Calculated properties

| Formula | Case | Method | Remark | Electronic energy of the singlet relative to the triplet [eV] |
|---|---|---|---|---|
| gaseous MoO2Me⁻ | triplet, anion of: methyldioxomolybdenum | ωB97M-V//ωB97X-D3(BJ) | the singlet is spin-contaminated, so the true gap may differ much; a ground state's spin is unsure | 0.12 |
| gaseous TiCp2Me⁻ | triplet, anion of: bis(cyclopentadienyl)(methyl)titanium | B2GP-PLYP-D3(BJ)//ωB97X-D3(BJ) | the singlet is spin-contaminated, so the true gap may differ much | 0.14 |
| gaseous Ni(O)H⁺ | triplet, rearranged, cation of: hydridooxonickel | PBE0-D3(BJ)//ωB97X-D3(BJ) | the singlet is spin-contaminated, so the true gap is probably about twice this | 0.45 |
| gaseous NHCl⁺ | triplet, cation of: chlorohydridonitrogen | ωB97M-V//ωB97X-D3(BJ) | the singlet is spin-contaminated, so the true gap may differ much; a ground state's spin is unsure | 0.01 |
| gaseous TiOF⁻ | triplet, anion of: fluorooxotitanium | B2GP-PLYP-D3(BJ)//ωB97X-D3(BJ) | the singlet is spin-contaminated, so the true gap may differ much; a ground state's spin is unsure | 0.11 |
| gaseous Rh(CO)(N2)⁺ | triplet, cation of: carbonyl(dinitrogen)rhodium | r2SCAN-D4//ωB97X-D3(BJ) | the singlet is spin-contaminated, so the true gap may differ much | 0.26 |
| gaseous MoO(NMe2)⁻ | triplet, anion of: (dimethylamido)oxomolybdenum | PBE0-D3(BJ)//ωB97X-D3(BJ) | the singlet is spin-contaminated, so the true gap is probably about twice this | 0.27 |
| gaseous Ru(acac)⁺ | triplet, cation of: (acetylacetonato)ruthenium | r2SCAN-D4//ωB97X-D3(BJ) | the singlet is spin-contaminated, so the true gap is probably about twice this | 0.32 |
| gaseous Fe(CO)3(CNMe) | name: tricarbonyl(methyl isocyanide)iron | PBE0-D3(BJ)//ωB97X-D3(BJ) | a ground state's spin is unsure | 0.36 |
| gaseous WHF4⁻ | triplet, anion of: tetrafluorohydridotungsten | B2GP-PLYP-D3(BJ)//ωB97X-D3(BJ) | the singlet is spin-contaminated, so the true gap is probably about twice this | 0.39 |
| gaseous MoOCl(OiPr) | name: chloro(isopropoxo)oxomolybdenum | B2GP-PLYP-D3(BJ)//ωB97X-D3(BJ) | the singlet is spin-contaminated, so the true gap may differ much | 0.20 |
| gaseous WOI2 | name: diiodooxotungsten | PBE0-D3(BJ)//ωB97X-D3(BJ) | the singlet is spin-contaminated, so the true gap may differ much | 0.23 |
| gaseous ZrEt⁺ | triplet, rearranged, cation of: ethylzirconium | PBE0-D3(BJ)//ωB97X-D3(BJ) | the singlet is spin-contaminated, so the true gap is probably about twice this | 0.25 |
| gaseous CrOBr3⁻ | triplet, anion of: tribromooxochromium | PBE0-D3(BJ)//ωB97X-D3(BJ) | the singlet is spin-contaminated, so the true gap is probably about twice this | 0.45 |
| gaseous Ni(OMe)⁻ | triplet, anion of: methoxonickel | PBE0-D3(BJ)//ωB97X-D3(BJ) | the singlet is spin-contaminated, so the true gap is probably about twice this; a ground state's spin is unsure | 0.21 |
| gaseous NiCl2(NHMe2) | name: dichloro(dimethylamine)nickel | B2GP-PLYP-D3(BJ)//ωB97X-D3(BJ) | the singlet is spin-contaminated, so the true gap may differ much | 0.53 |
| gaseous TeH⁺ | triplet, cation of: tellurium monohydride | B2GP-PLYP-D3(BJ)//ωB97X-D3(BJ) | the singlet is spin-contaminated, so the true gap is probably about twice this | 0.40 |
| gaseous MoCl3⁺ | triplet, cation of: molybdenum trichloride | r2SCAN-D4//ωB97X-D3(BJ) | the singlet is spin-contaminated, so the true gap may differ much | 0.22 |
| gaseous Ir(chd)⁻ | triplet, anion of: (1,3-cyclohexadiene)iridium | PBE0-D3(BJ)//ωB97X-D3(BJ) | - | 0.27 |
| gaseous Mo(CO)(PH3) | name: carbonyl(phosphine)molybdenum | B2GP-PLYP-D3(BJ)//ωB97X-D3(BJ) | the singlet is spin-contaminated, so the true gap is probably about twice this; a ground state's spin is unsure; the neutral has a lower form | 0.17 |
| gaseous W(OH)3⁻ | triplet, anion of: trihydroxotungsten | B2GP-PLYP-D3(BJ)//ωB97X-D3(BJ) | the singlet is spin-contaminated, so the true gap is probably about twice this; spin-contaminated | 0.30 |
| gaseous MoCl2Br2 | name: dibromodichloromolybdenum | PBE0-D3(BJ)//ωB97X-D3(BJ) | the singlet is spin-contaminated, so the true gap is probably about twice this | 0.35 |
| gaseous IrCl3Br⁻ | triplet, anion of: bromotrichloroiridium | PBE0-D3(BJ)//ωB97X-D3(BJ) | the singlet is spin-contaminated, so the true gap is probably about twice this | 0.27 |
| gaseous Mo(EtCp)(CO)⁻ | triplet, anion of: carbonyl(ethylcyclopentadienyl)molybdenum | B2GP-PLYP-D3(BJ)//ωB97X-D3(BJ) | the singlet is spin-contaminated, so the true gap may differ much; a ground state's spin is unsure; spin-contaminated; an electronic state is unsure | -0.06 |
| gaseous GaS⁺ | triplet, cation of: gallium monosulfide | B2GP-PLYP-D3(BJ)//ωB97X-D3(BJ) | the singlet is spin-contaminated, so the true gap is probably about twice this | 0.44 |
| gaseous RhFCl⁺ | triplet, cation of: chlorofluororhodium | ωB97M-V//ωB97X-D3(BJ) | the singlet is spin-contaminated, so the true gap is probably about twice this; a ground state's spin is unsure | 0.29 |
| gaseous Ge(vinyl)⁻ | triplet, anion of: vinylgermanium | PBE0-D3(BJ)//ωB97X-D3(BJ) | the singlet is spin-contaminated, so the true gap is probably about twice this | 0.21 |
| gaseous RhMeF⁺ | triplet, cation of: fluoro(methyl)rhodium | PBE0-D3(BJ)//ωB97X-D3(BJ) | the singlet is spin-contaminated, so the true gap may differ much | 0.20 |
| gaseous MoMeCl3 | name: trichloro(methyl)molybdenum | r2SCAN-D4//ωB97X-D3(BJ) | the singlet is spin-contaminated, so the true gap is probably about twice this | 0.43 |
| gaseous ZrMe(OMe) | name: methoxo(methyl)zirconium | PBE0-D3(BJ)//ωB97X-D3(BJ) | the singlet is spin-contaminated, so the true gap may differ much; a ground state's spin is unsure | 0.06 |
| gaseous MoMe(CO)2⁺ | triplet, cation of: dicarbonyl(methyl)molybdenum | r2SCAN-D4//ωB97X-D3(BJ) | the singlet is spin-contaminated, so the true gap is probably about twice this | 0.29 |
| gaseous Nb(O)H | name: hydridooxoniobium | B2GP-PLYP-D3(BJ)//ωB97X-D3(BJ) | the singlet is spin-contaminated, so the true gap is probably about twice this | 0.27 |